Calculated properties

intermetallic Zr3TaGa2 (P-3m1, No. 164) by SG4 => atomic volume 18.6 Å³ per atom
intermetallic Mg2PdAl (P4/mmm, No. 123), under uniaxial strain of -2.4% in the [100] direction by mBEEF => average DOS within approximately ±0.2 eV of the Fermi level 0.319 states/eV per atom, mean Fermi speed 9.591 10⁵ m/s, energy relative to the unstrained structure 0.370 meV/atom, uniaxial stress (tension positive) -0.727 GPa
intermetallic EuAg4Sn (F-43m, No. 216) by PET-OMat-S (machine-learned potential) => atomic volume 21.8 Å³ per atom
Ca2N3PSnTi (Pm, No. 6) by DFT-PBEsol => atomic volume 14.6 Å³ per atom
BeSe (P63/mmc), at 4 GPa by DFT-r2SCAN => atomic volume 14.3 Å³ per atom
scandium indium nitride (Sc9In3N2) (P-3m1, No. 164) by DFT-PBEsol => bulk modulus B 91 GPa
Lu2ZnPtO6 (C2/m) by DFT-r2SCAN => harmonic mean of the directional hole effective masses 1.597 m₀
potassium pentasulfide (C2/m, No. 12) by r2SCANh => calculated direct gap Eg,dir 2.517 eV
intermetallic Mn4GaSn (Cmmm, No. 65) by optB88-vdW => average DOS within approximately ±0.2 eV of the Fermi level 1.022 states/eV per atom
intermetallic Ti5Ru3 (P4/mmm, No. 123), +2.4% biaxial (100) strain at constant perpendicular cell length by DFT-r2SCAN => average nearest-neighbor distance ⟨dNN⟩ 2.679 Å, smallest first-neighbour distance of ruthenium 2.674 Å, longest Ru–neighbour distance in the first coordination sphere 2.697 Å
Co4Au5In (P4/mmm) by DFT (LDA) (remark: doubtful: it includes the strain energy of another functional's geometry) => formation enthalpy 0.25 eV/atom
Mg3S2Te (P-3m1, No. 164) by DFT-HSE06 => atomic volume 20.2 Å³ per atom
rubidium magnesium silver telluride (RbMgAgTe2) (Cmme, No. 67) by DFT-HSE06 (remark: doubtful: it includes the strain energy of another functional's geometry) => formation enthalpy -0.86 eV/atom
gold thallium chloride (AuTlCl4) (C2/m, No. 12), in the unit cell of AuTlBr4 by rev-vdW-DF2 (remark: doubtful) => harmonic mean of the directional hole effective masses 2.347 m₀
cesium sodium phosphide (CsNa2P) (R3m, No. 160) by DFT-r2SCAN => harmonic mean of the directional hole effective masses 0.809 m₀
GeSi (Pmma, No. 51) by GFN1-xTB (tight binding) => atomic volume 23.1 Å³ per atom
Ca2F2Te (P-3m1, No. 164) by DFT-r2SCAN => bulk modulus B 52 GPa
intermetallic Fe5Sn (C2/m, No. 12), FM ordering by vdW-DF2 => average DOS within approximately ±0.2 eV of the Fermi level 0.749 states/eV per atom, spin polarization around the Fermi energy -19.80 %, maximum atom-resolved spin moment 2.382 μB
magnesium rhenium fluoride (MgReF6) (R-3, No. 148), 10 GPa by DFT-PBEsol => net magnetization 0.38 μB/atom
intermetallic Mg4Pb (P-3m1, No. 164) by DFT-r2SCAN => atomic volume 24.2 Å³ per atom
magnesium copper hafnium telluride (MgCu2HfTe4) (I-42m, No. 121) by PBEsol+SOC => calculated direct gap Eg,dir 0.782 eV
hafnium tantalum tin selenide (HfTa2SnSe8) (P2/m, No. 10) by r2SCAN+rVV10 => formation enthalpy -0.94 eV/atom
cesium magnesium zinc arsenide (CsMg2Zn2As3) (Pmmm, No. 47) by DFT-r2SCAN => calculated Eg 1.11 eV
CsPrS2 (R-3m), at 1 GPa by HISS => maximum atom-resolved spin moment 2.026 μB
tantalum niobium phosphide (TaNb5P6) (Amm2, No. 38), -1% (100) biaxial strain by DFT-r2SCAN => atomic volume 15.7 Å³ per atom
Ca4Ag3Ge (R-3m), +1.6% uniaxial strain along [11-20] by DFT-PBEsol => calculated Eg 0.00 eV
HfI2Se2 (P-1, No. 2) by HSE06+D3 => calculated Eg 2.08 eV
AgMn2GaSe4 (I-42m), on the lattice of AgZn2GaSe4 by DFT-PBEsol => net magnetization 1.24 μB/atom
CdMnSSe (Pmm2, No. 25), non-spin-polarized by DFT-HSE06 => calculated Eg 0.00 eV
Zr4CN (Cmmm) by TM => formation enthalpy -1.02 eV/atom
Al5BiN2P2 (I-4m2, No. 119) by revTPSS (remark: doubtful: it includes the strain energy of another functional's geometry) => formation enthalpy -0.45 eV/atom
Br2Cs2F4Hf (C2/m, No. 12) by TM (remark: doubtful: it relaxed to a cell whose proportions differ from the given one's by over 8%) => harmonic mean of the directional hole effective masses 1.765 m₀